DFT results

## Cl adsorbed on clean Ag(100), coverage 6.0 nm⁻², 1.33 nm² cell
r2SCAN+rVV10 results
remark: from a provisional projection
average Cl–Ag ICOHP of added Cl bonded to 4 Ag: -0.75 eV
avg. Cl-Ag bond order from ICOBI, added Cl on 4 Ag: 0.13